Within r2SCAN, YNi5Ge3 (space group Pnma) is found to have a volume of 14 A^3/atom.

Sc2Se3 (space group Pnma) was studied in HSE06, on the structure from r2SCAN+rVV10, where its high-frequency dielectric constant (HSE06) equals 8.99.